Computed values

Crystal; Space group; Case; Theory; Remark; Result
WS3; Pm-3m; P = 3 GPa; GFN1-xTB (tight binding); -; volume 24.8 Å³ per atom
AgGaSeTe; P-6m2; -; PBE+D3(BJ); -; "crystal density 5.734 g/cm³; average distance from each atom to its closest neighbor 2.534 Å; unit-cell edge length a 4.117 Å; c-axis lattice parameter 15.15 Å; average nearest-neighbor distance at the 4-coordinate Ag site 2.567 Å"
In2GaSb3; Imm2; -; PET-OMAD-S+D3(BJ) (machine-learned potential); -; heat of formation -0.01 eV per atom
ScAgSe2; R-3m; -; MACE-MPA-0 (machine-learned potential); -; volume 22.6 Å³ per atom
MoY2N2O2; P-6m2; -; RPBE; -; magnetic moment 0.12 μB per atom
Zn3HgSe2Te2; Pm; -; Stillinger-Weber (force field); -; volume 26.6 Å³ per atom
BiCdCr2; Fmmm; -; PBE; -; magnetic moment 0.05 μB per atom
AlRbO2; Fd-3m; +2.4% equibiaxial strain in (001), other strain components zero; RPBE; -; calculated lowest direct bandgap 3.182 eV
Na2KTlF6; Fm-3m; -; PBE; -; CBM effective mass 0.65 mₑ
Sn2Rb2O3; R-3m; -0.5% (0001) biaxial strain; AM05; -; calculated E_gap 1.27 eV
Ru2N; R-3m; +3.6% shear strain between [0001] and [1-100]; PBE; -; "DOS within ~0.2 eV of EF 1.089 states/eV per atom; average Fermi velocity 4.217 10⁵ m/s; E_strain 1.769 meV atom⁻¹; shear stress τ 1.386 GPa"
Mo3WS4Se4; Pm; -2% (001) biaxial strain; PBE+D3(BJ); doubtful; CBM effective mass 0.63 mₑ